Computed values

When Zr on Sc's site in cubic Sc2O3 [Ia-3] (charge -1, on the Sc site with 6 O at 2.08 to 2.16 Å) is calculated with r²SCAN, the Bader charge of Sc (mean over 2 atoms 3.4 Å from the defect's centre, the higher in value of 2 sorts there) is 2.08 e, the Bader charge of Sc (one atom 3.8 Å from the defect's centre) is 2.07 e, the Bader charge of O (one atom 4.1 Å from the defect's centre) is -1.38 e, the Bader charge of O (one atom 4.6 Å from the defect's centre) is -1.39 e and the Bader charge of O (one atom 5.1 Å from the defect's centre) is -1.38 e.